Relaxed structures from a DFT study of these cases:
- a 2-atom In cluster on Mo(110), with half a layer of O in threefold hollows (2×1)
- a single In adatom on Mo(110), with half a layer of O in threefold hollows (2×1)
- a 3-atom In cluster on Mo(110), with half a layer of O in threefold hollows (2×1)
- a 4-atom In cluster on Mo(110), with half a layer of O in threefold hollows (2×1)
- a 5-atom In cluster on Mo(110), with half a layer of O in threefold hollows (2×1)
- a 6-atom In cluster on Mo(110), with half a layer of O in threefold hollows (2×1)

They can include metastable forms and reference structures, such as a clean host or a free molecule. Learned potentials proposed many of the starting structures, and made any amorphous part.

A slab (In5Mo64O8), relaxed in RPBE with the first 32 atoms held:
77
Lattice="10.8912 0 0 -3.6304 10.2683 0 0 0 26.3" pbc="T T F"
Mo 0.908 1.284 2
Mo 3.63 1.284 2
Mo 6.353 1.284 2
Mo 9.076 1.284 2
Mo 0 3.851 2
Mo 2.723 3.851 2
Mo 5.446 3.851 2
Mo 8.168 3.851 2
Mo -0.908 6.418 2
Mo 1.815 6.418 2
Mo 4.538 6.418 2
Mo 7.261 6.418 2
Mo -1.815 8.985 2
Mo 0.908 8.985 2
Mo 3.63 8.985 2
Mo 6.353 8.985 2
Mo 0 0 4.223
Mo 2.723 0 4.223
Mo 5.446 0 4.223
Mo 8.168 0 4.223
Mo -0.908 2.567 4.223
Mo 1.815 2.567 4.223
Mo 4.538 2.567 4.223
Mo 7.261 2.567 4.223
Mo -1.815 5.134 4.223
Mo 0.908 5.134 4.223
Mo 3.63 5.134 4.223
Mo 6.353 5.134 4.223
Mo -2.723 7.701 4.223
Mo 0 7.701 4.223
Mo 2.723 7.701 4.223
Mo 5.446 7.701 4.223
Mo 0.915 1.295 6.498
Mo 3.615 1.3 6.471
Mo 6.35 1.29 6.524
Mo 9.061 1.306 6.471
Mo -0.014 3.859 6.532
Mo 2.706 3.874 6.477
Mo 5.435 3.859 6.521
Mo 8.154 3.872 6.477
Mo -0.909 6.423 6.538
Mo 1.796 6.431 6.479
Mo 4.541 6.425 6.504
Mo 7.247 6.438 6.479
Mo -1.81 8.994 6.527
Mo 0.889 9.005 6.464
Mo 3.633 8.992 6.492
Mo 6.336 9.007 6.466
Mo 5.341 0.077 8.712
Mo 10.78 0.1 8.708
Mo 1.797 2.491 8.743
Mo 4.409 2.654 8.729
Mo 9.874 2.677 8.71
Mo 3.502 5.235 8.733
Mo 5.438 7.641 8.747
Mo 2.61 7.829 8.682
Mo 8.051 7.801 8.749
Mo 7.261 2.526 8.774
Mo 0.911 5.089 8.799
Mo 6.333 5.073 8.758
Mo 8.954 5.237 8.77
Mo 0.014 7.662 8.781
Mo -0.914 10.22 8.772
Mo 4.539 10.229 8.763
O 6.764 0.891 9.938
O 1.341 0.859 9.976
O 0.436 3.436 9.997
O 5.859 3.418 9.964
O -0.453 6.027 9.983
O -1.355 8.594 9.974
O 4.113 8.586 10.028
O 5.025 6.003 10.06
In 2.802 3.522 11.415
In 7.272 6.265 11.384
In 6.133 9.436 11.379
In 3.119 6.758 11.578
In 5.474 7.444 13.855

A slab (In5Mo64O8), relaxed in PBEsol with the first 32 atoms held:
77
Lattice="10.8912 0 0 -3.6304 10.2683 0 0 0 26.3" pbc="T T F"
Mo 0.908 1.284 2
Mo 3.63 1.284 2
Mo 6.353 1.284 2
Mo 9.076 1.284 2
Mo 0 3.851 2
Mo 2.723 3.851 2
Mo 5.446 3.851 2
Mo 8.168 3.851 2
Mo -0.908 6.418 2
Mo 1.815 6.418 2
Mo 4.538 6.418 2
Mo 7.261 6.418 2
Mo -1.815 8.985 2
Mo 0.908 8.985 2
Mo 3.63 8.985 2
Mo 6.353 8.985 2
Mo 0 0 4.223
Mo 2.723 0 4.223
Mo 5.446 0 4.223
Mo 8.168 0 4.223
Mo -0.908 2.567 4.223
Mo 1.815 2.567 4.223
Mo 4.538 2.567 4.223
Mo 7.261 2.567 4.223
Mo -1.815 5.134 4.223
Mo 0.908 5.134 4.223
Mo 3.63 5.134 4.223
Mo 6.353 5.134 4.223
Mo -2.723 7.701 4.223
Mo 0 7.701 4.223
Mo 2.723 7.701 4.223
Mo 5.446 7.701 4.223
Mo 0.913 1.3 6.43
Mo 3.616 1.297 6.412
Mo 9.063 1.31 6.411
Mo 2.705 3.871 6.413
Mo 8.158 3.87 6.416
Mo 1.796 6.433 6.416
Mo 4.536 6.427 6.433
Mo 7.249 6.437 6.414
Mo 0.891 9.004 6.407
Mo 3.631 8.998 6.426
Mo 6.336 9.008 6.404
Mo 6.346 1.292 6.459
Mo -0.016 3.861 6.466
Mo 5.434 3.857 6.451
Mo -0.911 6.425 6.473
Mo -1.813 8.996 6.463
Mo 5.349 0.078 8.601
Mo 10.789 0.111 8.587
Mo 1.793 2.489 8.62
Mo 4.42 2.653 8.614
Mo 9.887 2.686 8.604
Mo 6.326 5.061 8.623
Mo 3.513 5.236 8.597
Mo 5.425 7.632 8.604
Mo 2.612 7.836 8.574
Mo 8.055 7.811 8.636
Mo -0.911 10.219 8.65
Mo 4.538 10.225 8.637
Mo 7.272 2.525 8.651
Mo 0.913 5.089 8.673
Mo 8.96 5.251 8.653
Mo 0.017 7.661 8.662
O 1.352 0.859 9.812
O 6.774 0.893 9.777
O 0.448 3.445 9.84
O 5.878 3.416 9.8
O -0.449 6.025 9.82
O -1.35 8.593 9.813
O 5.03 6.005 9.895
O 4.131 8.585 9.865
In 2.877 3.633 11.081
In 7.277 6.279 11.095
In 6.18 9.329 11.097
In 3.079 6.697 11.302
In 5.402 7.323 13.293

A slab (In6Mo64O8), relaxed in r2SCAN+rVV10 with the first 32 atoms held:
78
Lattice="10.8912 0 0 -3.6304 10.2683 0 0 0 26.3" pbc="T T F"
Mo 0.908 1.284 2
Mo 3.63 1.284 2
Mo 6.353 1.284 2
Mo 9.076 1.284 2
Mo 0 3.851 2
Mo 2.723 3.851 2
Mo 5.446 3.851 2
Mo 8.168 3.851 2
Mo -0.908 6.418 2
Mo 1.815 6.418 2
Mo 4.538 6.418 2
Mo 7.261 6.418 2
Mo -1.815 8.985 2
Mo 0.908 8.985 2
Mo 3.63 8.985 2
Mo 6.353 8.985 2
Mo 0 0 4.223
Mo 2.723 0 4.223
Mo 5.446 0 4.223
Mo 8.168 0 4.223
Mo -0.908 2.567 4.223
Mo 1.815 2.567 4.223
Mo 4.538 2.567 4.223
Mo 7.261 2.567 4.223
Mo -1.815 5.134 4.223
Mo 0.908 5.134 4.223
Mo 3.63 5.134 4.223
Mo 6.353 5.134 4.223
Mo -2.723 7.701 4.223
Mo 0 7.701 4.223
Mo 2.723 7.701 4.223
Mo 5.446 7.701 4.223
Mo 3.62 1.302 6.431
Mo 9.063 1.299 6.424
Mo 2.716 3.872 6.434
Mo 8.159 3.873 6.431
Mo 1.808 6.439 6.434
Mo 7.248 6.44 6.432
Mo 0.897 9.007 6.43
Mo 6.34 9.009 6.437
Mo 0.912 1.293 6.469
Mo 6.357 1.299 6.476
Mo -0.008 3.856 6.464
Mo 5.442 3.864 6.463
Mo -0.915 6.426 6.47
Mo 4.523 6.424 6.482
Mo -1.82 8.995 6.47
Mo 3.628 8.998 6.483
Mo 4.429 2.664 8.643
Mo 9.876 2.66 8.609
Mo 0.911 5.066 8.643
Mo 5.342 0.094 8.669
Mo 10.791 0.124 8.657
Mo 1.828 2.527 8.679
Mo 7.276 2.51 8.698
Mo 6.35 5.065 8.657
Mo 3.513 5.239 8.689
Mo 8.935 5.238 8.669
Mo -0.012 7.622 8.667
Mo 5.453 7.646 8.676
Mo 2.615 7.816 8.673
Mo 8.055 7.808 8.666
Mo -0.903 10.205 8.67
Mo 4.549 10.23 8.682
O 5.877 3.435 9.839
O 1.404 0.876 9.91
O 6.797 0.89 9.855
O 0.446 3.422 9.881
O -0.409 5.967 9.939
O 5.036 5.994 9.911
O -1.327 8.557 9.92
O 4.144 8.585 9.923
In 1.787 6.239 11.246
In 7.153 6.403 11.214
In 0.674 9.086 11.243
In 6.129 9.322 11.24
In 3.28 1.699 11.291
In -1.08 4.181 11.537

A slab (In6Mo64O8), relaxed in r2SCAN+rVV10 with the first 32 atoms held:
78
Lattice="10.8912 0 0 -3.6304 10.2683 0 0 0 26.3" pbc="T T F"
Mo 0.908 1.284 2
Mo 3.63 1.284 2
Mo 6.353 1.284 2
Mo 9.076 1.284 2
Mo 0 3.851 2
Mo 2.723 3.851 2
Mo 5.446 3.851 2
Mo 8.168 3.851 2
Mo -0.908 6.418 2
Mo 1.815 6.418 2
Mo 4.538 6.418 2
Mo 7.261 6.418 2
Mo -1.815 8.985 2
Mo 0.908 8.985 2
Mo 3.63 8.985 2
Mo 6.353 8.985 2
Mo 0 0 4.223
Mo 2.723 0 4.223
Mo 5.446 0 4.223
Mo 8.168 0 4.223
Mo -0.908 2.567 4.223
Mo 1.815 2.567 4.223
Mo 4.538 2.567 4.223
Mo 7.261 2.567 4.223
Mo -1.815 5.134 4.223
Mo 0.908 5.134 4.223
Mo 3.63 5.134 4.223
Mo 6.353 5.134 4.223
Mo -2.723 7.701 4.223
Mo 0 7.701 4.223
Mo 2.723 7.701 4.223
Mo 5.446 7.701 4.223
Mo 3.62 1.31 6.426
Mo 9.063 1.302 6.425
Mo 2.714 3.869 6.436
Mo 8.164 3.873 6.435
Mo 1.796 6.438 6.431
Mo 7.246 6.437 6.433
Mo 0.896 9.008 6.425
Mo 6.339 9.005 6.426
Mo 0.915 1.292 6.454
Mo 6.36 1.302 6.473
Mo -0.019 3.853 6.471
Mo 5.437 3.86 6.487
Mo -0.912 6.424 6.484
Mo 4.533 6.435 6.474
Mo -1.808 9.002 6.473
Mo 3.634 8.991 6.466
Mo 5.332 0.098 8.598
Mo 10.788 0.1 8.634
Mo 9.882 2.663 8.634
Mo 3.485 5.232 8.644
Mo 1.807 2.486 8.653
Mo 7.275 2.513 8.683
Mo 4.417 2.636 8.687
Mo 0.913 5.068 8.673
Mo 6.343 5.058 8.668
Mo 8.958 5.248 8.681
Mo 5.438 7.64 8.681
Mo 0.004 7.655 8.682
Mo 2.605 7.822 8.66
Mo 8.055 7.8 8.661
Mo -0.89 10.212 8.695
Mo 4.558 10.221 8.673
O 1.35 0.856 9.848
O 5.883 3.426 9.846
O 6.829 0.88 9.885
O 0.442 3.412 9.88
O -0.404 5.999 9.925
O 5.002 5.987 9.926
O -1.338 8.588 9.862
O 4.12 8.58 9.963
In 2.674 3.707 11.202
In 7.568 6.289 11.162
In 1.583 6.603 11.212
In 6.236 9.283 11.224
In 2.582 9.694 11.638
In 4.659 6.453 12.182

A slab (In6Mo64O8), relaxed in r2SCAN+rVV10 with the first 32 atoms held:
78
Lattice="10.8912 0 0 -3.6304 10.2683 0 0 0 26.3" pbc="T T F"
Mo 0.908 1.284 2
Mo 3.63 1.284 2
Mo 6.353 1.284 2
Mo 9.076 1.284 2
Mo 0 3.851 2
Mo 2.723 3.851 2
Mo 5.446 3.851 2
Mo 8.168 3.851 2
Mo -0.908 6.418 2
Mo 1.815 6.418 2
Mo 4.538 6.418 2
Mo 7.261 6.418 2
Mo -1.815 8.985 2
Mo 0.908 8.985 2
Mo 3.63 8.985 2
Mo 6.353 8.985 2
Mo 0 0 4.223
Mo 2.723 0 4.223
Mo 5.446 0 4.223
Mo 8.168 0 4.223
Mo -0.908 2.567 4.223
Mo 1.815 2.567 4.223
Mo 4.538 2.567 4.223
Mo 7.261 2.567 4.223
Mo -1.815 5.134 4.223
Mo 0.908 5.134 4.223
Mo 3.63 5.134 4.223
Mo 6.353 5.134 4.223
Mo -2.723 7.701 4.223
Mo 0 7.701 4.223
Mo 2.723 7.701 4.223
Mo 5.446 7.701 4.223
Mo 3.622 1.3 6.436
Mo 9.064 1.302 6.433
Mo 2.71 3.876 6.431
Mo 8.154 3.873 6.427
Mo 1.808 6.438 6.428
Mo 7.246 6.441 6.429
Mo 0.904 9.001 6.434
Mo 6.341 9.009 6.43
Mo 0.899 1.294 6.467
Mo 6.346 1.287 6.478
Mo -0.004 3.864 6.472
Mo 5.438 3.862 6.47
Mo -0.903 6.431 6.477
Mo 4.548 6.431 6.462
Mo -1.817 8.993 6.461
Mo 3.622 8.993 6.484
Mo 10.785 0.113 8.622
Mo 2.622 7.784 8.637
Mo 8.054 7.809 8.637
Mo 5.326 0.092 8.687
Mo 1.821 2.51 8.659
Mo 7.252 2.501 8.655
Mo 4.423 2.681 8.674
Mo 9.846 2.689 8.665
Mo 0.913 5.083 8.694
Mo 6.346 5.069 8.672
Mo 3.534 5.245 8.655
Mo 8.964 5.227 8.662
Mo 0.013 7.645 8.693
Mo 5.447 7.648 8.674
Mo -0.909 10.193 8.655
Mo 4.559 10.218 8.705
O 6.802 0.863 9.849
O -1.384 8.556 9.838
O 4.043 8.582 9.83
O 1.416 0.857 9.927
O 5.953 3.423 9.931
O -0.465 6.02 9.851
O 5.043 6.02 9.926
O 0.51 3.421 9.958
In 3.643 1.141 11.159
In 8.023 3.862 11.222
In 2.516 4.198 11.192
In 6.978 6.771 11.248
In -0.383 1.536 11.394
In 1.912 2.191 13.512

A slab (In6Mo64O8), relaxed in RPBE with the first 32 atoms held:
78
Lattice="10.8912 0 0 -3.6304 10.2683 0 0 0 26.3" pbc="T T F"
Mo 0.908 1.284 2
Mo 3.63 1.284 2
Mo 6.353 1.284 2
Mo 9.076 1.284 2
Mo 0 3.851 2
Mo 2.723 3.851 2
Mo 5.446 3.851 2
Mo 8.168 3.851 2
Mo -0.908 6.418 2
Mo 1.815 6.418 2
Mo 4.538 6.418 2
Mo 7.261 6.418 2
Mo -1.815 8.985 2
Mo 0.908 8.985 2
Mo 3.63 8.985 2
Mo 6.353 8.985 2
Mo 0 0 4.223
Mo 2.723 0 4.223
Mo 5.446 0 4.223
Mo 8.168 0 4.223
Mo -0.908 2.567 4.223
Mo 1.815 2.567 4.223
Mo 4.538 2.567 4.223
Mo 7.261 2.567 4.223
Mo -1.815 5.134 4.223
Mo 0.908 5.134 4.223
Mo 3.63 5.134 4.223
Mo 6.353 5.134 4.223
Mo -2.723 7.701 4.223
Mo 0 7.701 4.223
Mo 2.723 7.701 4.223
Mo 5.446 7.701 4.223
Mo 0.91 1.291 6.508
Mo 3.615 1.304 6.474
Mo 6.352 1.292 6.507
Mo 9.063 1.303 6.469
Mo -0.011 3.857 6.519
Mo 2.711 3.874 6.474
Mo 5.443 3.862 6.507
Mo 8.155 3.871 6.479
Mo -0.913 6.427 6.516
Mo 1.8 6.439 6.48
Mo 4.528 6.423 6.528
Mo 7.246 6.44 6.481
Mo -1.815 8.993 6.512
Mo 0.891 9.005 6.474
Mo 3.631 8.991 6.521
Mo 6.337 9.004 6.478
Mo 5.338 0.1 8.731
Mo 10.786 0.116 8.716
Mo 7.242 2.502 8.744
Mo 4.427 2.677 8.716
Mo 9.867 2.654 8.735
Mo 0.896 5.069 8.748
Mo 3.513 5.234 8.747
Mo 8.952 5.244 8.746
Mo 2.607 7.814 8.747
Mo 8.057 7.811 8.741
Mo 1.815 2.522 8.752
Mo 6.346 5.069 8.766
Mo -0.006 7.637 8.767
Mo 5.447 7.651 8.775
Mo -0.91 10.211 8.77
Mo 4.538 10.229 8.762
O 1.383 0.878 10.022
O 6.796 0.864 9.977
O 0.434 3.426 9.963
O 5.899 3.421 10.009
O -0.435 5.98 10.021
O 5.003 5.996 10.016
O -1.332 8.566 10.034
O 4.117 8.578 10.027
In 7.234 6.544 11.424
In 0.799 9.132 11.442
In 3.288 1.857 11.524
In 8.237 3.515 11.502
In 1.899 6.129 11.482
In 6.108 9.548 11.508

A slab (In6Mo64O8), relaxed in PBEsol with the first 32 atoms held:
78
Lattice="10.8912 0 0 -3.6304 10.2683 0 0 0 26.3" pbc="T T F"
Mo 0.908 1.284 2
Mo 3.63 1.284 2
Mo 6.353 1.284 2
Mo 9.076 1.284 2
Mo 0 3.851 2
Mo 2.723 3.851 2
Mo 5.446 3.851 2
Mo 8.168 3.851 2
Mo -0.908 6.418 2
Mo 1.815 6.418 2
Mo 4.538 6.418 2
Mo 7.261 6.418 2
Mo -1.815 8.985 2
Mo 0.908 8.985 2
Mo 3.63 8.985 2
Mo 6.353 8.985 2
Mo 0 0 4.223
Mo 2.723 0 4.223
Mo 5.446 0 4.223
Mo 8.168 0 4.223
Mo -0.908 2.567 4.223
Mo 1.815 2.567 4.223
Mo 4.538 2.567 4.223
Mo 7.261 2.567 4.223
Mo -1.815 5.134 4.223
Mo 0.908 5.134 4.223
Mo 3.63 5.134 4.223
Mo 6.353 5.134 4.223
Mo -2.723 7.701 4.223
Mo 0 7.701 4.223
Mo 2.723 7.701 4.223
Mo 5.446 7.701 4.223
Mo 0.91 1.294 6.444
Mo 3.618 1.303 6.412
Mo 9.06 1.297 6.407
Mo -0.011 3.855 6.438
Mo 2.714 3.872 6.415
Mo 5.441 3.865 6.438
Mo 8.157 3.872 6.413
Mo -0.917 6.426 6.444
Mo 1.807 6.441 6.414
Mo 7.245 6.439 6.413
Mo -1.821 8.995 6.445
Mo 0.896 9.007 6.412
Mo 6.338 9.008 6.419
Mo 6.356 1.3 6.453
Mo 4.522 6.425 6.459
Mo 3.627 8.997 6.461
Mo 5.35 0.106 8.63
Mo 10.799 0.131 8.611
Mo 1.819 2.527 8.637
Mo 4.436 2.676 8.598
Mo 9.885 2.668 8.573
Mo 0.902 5.066 8.595
Mo 6.343 5.066 8.616
Mo 3.519 5.247 8.647
Mo 8.941 5.246 8.626
Mo -0.017 7.626 8.622
Mo 5.447 7.642 8.637
Mo 2.62 7.824 8.636
Mo 8.062 7.814 8.622
Mo -0.91 10.207 8.627
Mo 4.544 10.23 8.644
Mo 7.27 2.513 8.653
O 6.81 0.893 9.81
O 0.458 3.429 9.838
O 5.888 3.432 9.796
O 1.408 0.876 9.861
O -0.411 5.982 9.876
O 5.028 5.991 9.864
O -1.326 8.562 9.866
O 4.141 8.584 9.872
In 7.212 6.398 11.138
In 3.354 1.699 11.202
In 1.787 6.213 11.175
In 0.721 9.082 11.172
In 6.196 9.312 11.161
In -1.136 4.198 11.467

A slab (In6Mo64O8), relaxed in RPBE with the first 32 atoms held:
78
Lattice="10.8912 0 0 -3.6304 10.2683 0 0 0 26.3" pbc="T T F"
Mo 0.908 1.284 2
Mo 3.63 1.284 2
Mo 6.353 1.284 2
Mo 9.076 1.284 2
Mo 0 3.851 2
Mo 2.723 3.851 2
Mo 5.446 3.851 2
Mo 8.168 3.851 2
Mo -0.908 6.418 2
Mo 1.815 6.418 2
Mo 4.538 6.418 2
Mo 7.261 6.418 2
Mo -1.815 8.985 2
Mo 0.908 8.985 2
Mo 3.63 8.985 2
Mo 6.353 8.985 2
Mo 0 0 4.223
Mo 2.723 0 4.223
Mo 5.446 0 4.223
Mo 8.168 0 4.223
Mo -0.908 2.567 4.223
Mo 1.815 2.567 4.223
Mo 4.538 2.567 4.223
Mo 7.261 2.567 4.223
Mo -1.815 5.134 4.223
Mo 0.908 5.134 4.223
Mo 3.63 5.134 4.223
Mo 6.353 5.134 4.223
Mo -2.723 7.701 4.223
Mo 0 7.701 4.223
Mo 2.723 7.701 4.223
Mo 5.446 7.701 4.223
Mo 0.911 1.291 6.498
Mo 3.616 1.308 6.472
Mo 6.358 1.295 6.515
Mo 9.06 1.298 6.467
Mo -0.012 3.853 6.519
Mo 2.709 3.875 6.476
Mo 5.439 3.858 6.526
Mo 8.156 3.869 6.475
Mo -0.912 6.423 6.518
Mo 1.795 6.437 6.478
Mo 4.535 6.431 6.517
Mo 7.244 6.439 6.476
Mo -1.812 8.993 6.519
Mo 0.892 9.008 6.471
Mo 3.633 8.99 6.512
Mo 6.339 9.004 6.471
Mo 5.342 0.098 8.711
Mo 10.786 0.106 8.71
Mo 4.418 2.658 8.731
Mo 9.876 2.652 8.702
Mo 3.5 5.239 8.736
Mo 8.96 5.252 8.741
Mo 2.615 7.818 8.728
Mo 1.804 2.5 8.758
Mo 7.264 2.512 8.771
Mo 0.909 5.079 8.768
Mo 6.343 5.07 8.758
Mo 5.445 7.635 8.774
Mo 0.007 7.66 8.771
Mo 8.063 7.805 8.752
Mo -0.912 10.222 8.757
Mo 4.542 10.219 8.767
O 1.359 0.867 9.978
O 6.796 0.888 9.959
O 0.404 3.419 9.963
O 5.885 3.425 9.969
O -0.418 5.994 10.034
O -1.322 8.584 10.041
O 4.117 8.571 10.035
O 5.014 5.984 10.054
In 7.66 6.243 11.345
In 3.051 3.549 11.435
In 1.672 6.629 11.416
In 6.189 9.395 11.432
In 0.539 9.609 11.541
In 4.72 6.431 12.509

A slab (In6Mo64O8), relaxed in PBEsol with the first 32 atoms held:
78
Lattice="10.8912 0 0 -3.6304 10.2683 0 0 0 26.3" pbc="T T F"
Mo 0.908 1.284 2
Mo 3.63 1.284 2
Mo 6.353 1.284 2
Mo 9.076 1.284 2
Mo 0 3.851 2
Mo 2.723 3.851 2
Mo 5.446 3.851 2
Mo 8.168 3.851 2
Mo -0.908 6.418 2
Mo 1.815 6.418 2
Mo 4.538 6.418 2
Mo 7.261 6.418 2
Mo -1.815 8.985 2
Mo 0.908 8.985 2
Mo 3.63 8.985 2
Mo 6.353 8.985 2
Mo 0 0 4.223
Mo 2.723 0 4.223
Mo 5.446 0 4.223
Mo 8.168 0 4.223
Mo -0.908 2.567 4.223
Mo 1.815 2.567 4.223
Mo 4.538 2.567 4.223
Mo 7.261 2.567 4.223
Mo -1.815 5.134 4.223
Mo 0.908 5.134 4.223
Mo 3.63 5.134 4.223
Mo 6.353 5.134 4.223
Mo -2.723 7.701 4.223
Mo 0 7.701 4.223
Mo 2.723 7.701 4.223
Mo 5.446 7.701 4.223
Mo 0.913 1.292 6.435
Mo 3.618 1.309 6.412
Mo 6.357 1.3 6.45
Mo 9.062 1.3 6.406
Mo 2.708 3.868 6.415
Mo 8.162 3.874 6.413
Mo 1.791 6.436 6.411
Mo 4.531 6.435 6.445
Mo 7.244 6.437 6.412
Mo 0.893 9.006 6.409
Mo 3.629 8.993 6.44
Mo 6.339 9.005 6.41
Mo -0.02 3.854 6.45
Mo 5.436 3.859 6.459
Mo -0.913 6.424 6.464
Mo -1.809 9 6.455
Mo 5.337 0.107 8.574
Mo 10.792 0.107 8.6
Mo 1.798 2.491 8.625
Mo 7.268 2.512 8.636
Mo 4.426 2.651 8.641
Mo 9.887 2.669 8.591
Mo 0.902 5.064 8.641
Mo 6.335 5.061 8.624
Mo 3.495 5.24 8.594
Mo 8.964 5.26 8.644
Mo 5.429 7.637 8.633
Mo 2.608 7.829 8.611
Mo 8.062 7.808 8.63
Mo 4.546 10.226 8.627
Mo -0.002 7.653 8.654
Mo -0.896 10.215 8.655
O 1.361 0.86 9.808
O 6.844 0.887 9.837
O 0.427 3.411 9.827
O 5.899 3.425 9.8
O -1.33 8.595 9.823
O -0.427 5.993 9.873
O 4.995 5.988 9.869
O 4.115 8.577 9.9
In 2.861 3.716 11.108
In 7.523 6.299 11.076
In 1.711 6.553 11.111
In 6.225 9.292 11.151
In 2.476 9.597 11.547
In 4.682 6.588 12.146
